B2GP-PLYP-D3(BJ)//ωB97X-D3(BJ) predicts that gaseous PdH(hfac) (name: (hexafluoroacetylacetonato)hydridopalladium) (remark: not checked against measurements; spin-contaminated) has a vertical ionization potential of 9.86 eV.